SnGaF<sub>5</sub> (C2/c, monoclinic) / DFT-r2SCAN / strong-absorption onset (α = 10 μm⁻¹) 4.425 eV / reflectance at 589 nm 6.834 % / n at 589 nm 1.708 / k at 589 nm 0.000 / n at 193 nm 1.739 / k at 193 nm 0.565
Cu<sub>2</sub>ZnSnS<sub>4</sub> (Pmn2<sub>1</sub>, orthorhombic), +2.4% (010) biaxial strain, out-of-plane dimension fixed / DFT-PBEsol / ΔE vs. the undeformed cell 11.49 meV per atom / average in-plane stress (σ<sub>xx</sub> + σ<sub>yy</sub>)/2 (tensile > 0) 3.940 GPa